{"compound": "Sc2O3", "space_group": "P-3m1", "method": "HSE06 hybrid DFT", "calculated direct gap E_g,dir [eV]": 5.543, "measured": "Sc2O3 (Ia-3): band gap = 6.0 eV (approximate)"}
{"compound": "LaBiAl2O6", "space_group": "R32", "method": "r2SCAN meta-GGA", "calculated direct gap E_g,dir [eV]": 3.321}
{"compound": "GeSi6", "space_group": "R3m", "system": "(0001) plane strained biaxially by +1%", "method": "DFT (PBEsol)", "calculated direct gap E_g,dir [eV]": 1.018}
{"compound": "AlGaInP3", "space_group": "Imm2", "method": "HSE06@PBE", "calculated direct gap E_g,dir [eV]": 2.287}
{"compound": "Li6NBr3", "space_group": "Fm-3m", "method": "HSE06@PBE", "calculated direct gap E_g,dir [eV]": 3.550}
{"compound": "ordered MgGe0.5Si0.5N2", "space_group": "Pc", "system": "at 10 GPa", "method": "HSE06@PBE", "calculated direct gap E_g,dir [eV]": 5.476}
{"compound": "AlB3N4", "space_group": "Pmm2", "method": "WC", "calculated direct gap E_g,dir [eV]": 2.791}
{"compound": "double perovskite NbScBa2O6", "method": "HSEsol", "calculated direct gap E_g,dir [eV]": 4.074}
{"compound": "SnMgLa2O6", "space_group": "Fm-3m", "system": "at 10 GPa", "method": "r2SCAN+rVV10", "calculated direct gap E_g,dir [eV]": 3.653}
{"compound": "CdPbTe2", "space_group": "C2/m", "system": "(001) plane strained biaxially by -1.5%", "method": "HSE06 hybrid DFT", "calculated direct gap E_g,dir [eV]": 0.885}
{"compound": "Mo4SSe7", "space_group": "Cm", "system": "+1.6% uniaxial strain along [010]", "method": "GFN1-xTB (tight binding)", "remark": "doubtful: it relaxed to a cell whose proportions differ from the given one's by over 8%", "calculated direct gap E_g,dir [eV]": 1.029}
{"compound": "TiZr2Pb3O9", "space_group": "Amm2", "method": "AM05", "calculated direct gap E_g,dir [eV]": 2.862}